O2Zn (Pa-3, No. 205) (biaxially strained by +1% in the (001) plane) was studied in PBEsol, where its E(ε) − E(0) equals 1.464 meV per atom and its mean in-plane stress σ_∥ (positive = tensile) equals 2.380 GPa.

Within r²SCAN+SOC, Na2MgSnBr6 (R3) is found to have an E_f of -1.55 eV atom⁻¹.

Within r²SCANh, GaAs (P42/mnm) is found to have a computed min. direct gap of 1.509 eV. In experiments on GaAs (F-43m), the band gap is 1.42 eV (300 K).

Within r2SCAN, MgTe3Zn2 (P3m1, No. 156) is found to have a minimum optical phonon frequency ω_min at the Γ point (imaginary modes negative) of 37.25 cm⁻¹, an average lattice thermal conductivity at 300 K of 10.86 W/m-K, a lattice thermal conductivity perpendicular to the c axis at 300 K of 11.35 W/m-K and an average κ_L at 300 K (isotopically pure) of 11.27 W/m-K.